First-principles data

crystal & space group & theory & rigidity modulus [GPa] & Young modulus [GPa] \\
\hline
ordered Ba₁.₅Sr₀.₅In₂O₅ & No. 131 & r2SCAN & 46 & 120 \\
BiGaSn₂O₈ & No. 71 & r2SCAN & 87 & 226 \\
AlF₃ (aluminum fluoride) & No. 2 & r2SCAN & 62 & 130 \\
SrMo₂Si₂C & No. 123 & r2SCAN & 106 & 257 \\
Na₆Cu₇O₁₄ & No. 12 & r2SCAN & 26 & 67 \\
MnAl30GeO48 & P1 & r2SCAN & 155 & 385 \\
GdTiTaO₆ (gadolinium titanium tantalate) & No. 19 & r2SCAN & 96 & 247 \\
Cs₂K₅Mo₃O₁₃ & No. 13 & r²SCAN+U & 8 & 22 \\
CuCr₂O₇ (copper dichromate) & No. 15 & r²SCAN+U+rVV10 & 17 & 43 \\
pyrite-type SnN₂ & - & r2SCAN & 158 & 379 \\
HfAu3 & I4/mmm & r2SCAN & 42 & 117 \\
CrB-type CaSi & Cmcm & r2SCAN & 42 & 101 \\
La9O9(O3)(O2)4 & Cm & r2SCAN & 39 & 103 \\
PdHfF₈ & No. 15 & r²SCAN+rVV10 & 16 & 44 \\
Ho₄IrAl & No. 216 & r2SCAN & 34 & 88 \\
Hg₄P₂Se₃ & No. 17 & r2SCAN & 14 & 38 \\